Computed values

| compound | symmetry | functional | remark | K0 [GPa] | expt. |
|---|---|---|---|---|---|
| Nb2GaC | R3m | PET-OMAD-S (machine-learned potential) | - | 171 | - |
| As2Ca3Cu3Sb | P-62m, #189 | MACE-MPA-0 (machine-learned potential) | - | 62 | - |
| Cu4LaSn2 | I4/mcm, #140 | PET-OMat-S (machine-learned potential) | - | 86 | - |
| Au2CoPd3Sn8 | Pm, #6 | PET-OMat-S (machine-learned potential) | - | 77 | - |
| La2MnP4Pd3 | P-4m2, #115 | HSE06 | not the ground state; doubtful | 115 | - |
| CaCu6LaY | P6/mmm, #191 | PET-OMat-S (machine-learned potential) | - | 64 | - |
| Au2GeTe3 | Imm2, #44 | PET-OMat-S (machine-learned potential) | - | 47 | - |
| Y2InGaC2O2 | P3m1 | PBEsol | - | 145 | - |
| CdCu2Te4Zr | Aem2, #39 | PET-MAD-S 1.6 (machine-learned potential) | doubtful: the cell is unstable against strain in DFT | 47 | - |
| Au2STe | Cmc21, #36 | MACE-MPA-0 (machine-learned potential) | - | 26 | - |
| AlMo2Ni3 | P4/mmm, #123 | r²SCAN | - | 228 | - |
| C2MoTa | P-6m2, #187 | PBEsol | - | 339 | - |
| CoCuTi6 | I4/mmm, #139 | r²SCAN | - | 135 | - |
| MgNi5Sn | P4/mmm, #123 | PBEsol | - | 147 | - |
| β-cristobalite silicon dioxide | I-42d, #122 | HSE06 | - | 26 | SiO2 (amorphous, fused silica): bulk modulus = 38 GPa |
| AgCu2In4 | R-3m, #166 | HSE06 | - | 62 | - |